{"formula": "ordered Mg0.25Zn0.75Se", "sg": "P-43m, #215", "case": "iridium dopant on a magnesium site, ordered phase of the alloy", "xc": "HSE", "shortest Ir–Se bond length, q = -1 [angstrom]": 2.44, "distance of the Ir atom from the lattice site, charge -1 [angstrom]": 0.33}